Computed values

According to SevenNet-l3i5 (machine-learned potential), C₄CaMgO₁₂Sr₂ (#6) has a modulus of rigidity (Hill average) of 24.51 GPa, an aggregate Young's modulus Y (VRH) of 65.56 GPa, a maximum zone-centre vibrational frequency of the computational cell of 1556 1/cm, a mixing enthalpy with respect to Pmc21 SrCaC₂O₆ and Pmc21 SrMgC₂O₆ of -6.818 meV atom⁻¹, a Voigt-Reuss-Hill Poisson ratio ν_VRH of 0.338 and a longitudinal acoustic velocity (polycrystalline average) of 5.524 km/s.

At the PET-OMat-S (machine-learned potential) level, GeMoSi (#11) shows a modulus of rigidity (Hill average) of 105.0 GPa and an aggregate Young's modulus Y (VRH) of 259.6 GPa.

At the PBEsol level, ordered Mg₀.₆Zn₀.₄O (#12) shows a modulus of rigidity (Hill average) of 99.28 GPa and an aggregate Young's modulus Y (VRH) of 249.4 GPa.

According to MACE-MPA-0 (machine-learned potential), YInSi2O7 (C2) has a modulus of rigidity (Hill average) of 58.54 GPa, an aggregate Young's modulus Y (VRH) of 153.6 GPa, a maximum zone-centre vibrational frequency of the computational cell of 1027 1/cm, a mixing enthalpy with respect to C2/m Y₂Si₂O₇ and C2/m In₂Si₂O₇ of 8.688 meV atom⁻¹, a Voigt-Reuss-Hill Poisson ratio ν_VRH of 0.312 and a longitudinal acoustic velocity (polycrystalline average) of 7.019 km/s.